Simulation summary

formula	symmetry	case	theory	remark	result
orthorhombic Mg₂OS	Pmmn, orthorhombic	at 2 GPa	ωB97X	-	calculated smallest valence-to-conduction band gap at the same k-point 9.439 eV
trigonal MgZn₃SSe₃	P3m1, trigonal	-	PET-MAD-S 1.6 (machine-learned potential)	-	E_f -1.03 eV per atom
tetragonal Ti₄Cu₃Hg	I4/mmm, tetragonal	-	MACE-MPA-0 (machine-learned potential)	-	E_f 0.00 eV per atom
orthorhombic ZrTa₃Al₂	Fmm2, orthorhombic	-	DFT (PBEsol)	-	polycrystalline longitudinal sound velocity 5.179 km s⁻¹; aggregate shear-wave velocity VS 2.954 km s⁻¹; Debye temperature from elastic wave velocities 375.9 K
tetragonal YPdRhGe₂	I4̄m2, tetragonal	-	DFT (r2SCAN)	-	ρ 8.310 g/cm3; average nearest-neighbor distance 2.605 Å; a 4.147 Å; c 10.30 Å; mean distance between the yttrium site and the 16 closest atoms 3.242 Å
rhombohedral W₂CoIr₃	R3̄m, rhombohedral	-	DFT (PBEsol)	not the ground state	cell volume per atom 14.3 Å³ per atom
Fe4HfSi3	P4/mmm	-	r²SCAN-L	-	cell volume per atom 11.5 Å³ per atom
MgZn5S2Te4	Cm	-	PET-OMat-S+D3(BJ) (machine-learned potential)	-	E_f -0.61 eV per atom